DFT results

tetragonal Co6 Fe1 Mn1 [P4/mmm, #123] was studied in LDA, where its ΔHf equals 0.0 eV/atom.

Within EAM (force field), orthorhombic Al3 Ni2 Pt1 [Fmm2, #42] (-2.4% strain applied along the [100] axis) is found to have a volume per atom of 14 Å³/atom.

Within GGA-PBE, C54-titanium disilicide (+0.5% (001) biaxial strain) is found to have a longest Si bond length in the first coordination shell of 2.817 angstrom and a lattice strain Δd/d0 of the (001) planes of -0.124 %.

orthorhombic La1 Nb1 O6 Sr2 [Pmm2, #25] (-1.5% (001) biaxial strain) was studied in GGA-PBEsol, where its length of lattice vector a equals 3.933 angstrom, its b-axis lattice constant equals 7.714 angstrom, its length of lattice vector c equals 5.572 angstrom, its D_calc equals 4.941 g/cm3, its average nearest-neighbor distance ⟨dNN⟩ equals 2.085 angstrom and its distance from oxygen to the closest atom in its first coordination shell equals 1.845 angstrom.

Within r²SCAN, orthorhombic Al1 N2 Sc1 [Pna2_1, #33] is found to have a volume per atom of 12 Å³/atom.

TaNb2N3 [I4/mmm] was studied in RPBE (remark: doubtful: it includes the strain energy of another functional's geometry), where its ΔHf equals -0.9 eV/atom.

NiSc [Pm-3m] was studied in WC (remark: doubtful: the k-mesh, or the interpolation on it, may be too coarse), where its DOS near EF (about ±0.2 eV) equals 0.657 states/eV per atom.

Within LDA, O3-sodium chromium oxide (-3% axial strain along [1-100] at fixed cross-section) (remark: not the ground state) is found to have a maximum local spin moment of 2.981 Bohr magnetons, an energy relative to the unstrained structure of 9.470 meV per atom and a uniaxial stress (tension positive) of -10.71 GPa.